First-principles data

According to r2SCAN, the (10-10) surface of La3RhPt2Sn3 (P-62m) (19.7 Å film) has a surface energy of 1.15 J/m^2.
According to EAM (force field), the Ag₂Cu(1 1 0) surface (P4/nmm, no. 129) (8.0 Å thin film) has a surface energy of 1.12 J/m^2.
At the PET-OMAD-S (machine-learned potential) level, the TaW₆(0 0 1) surface (I4/mmm, no. 139) (11.1 Å thin film) shows a surface energy of 4.41 J/m^2.
At the PBEsol level, the (110) surface of RuPdP (F-43m) (5.9 Å film) shows a surface energy of 1.85 J/m^2.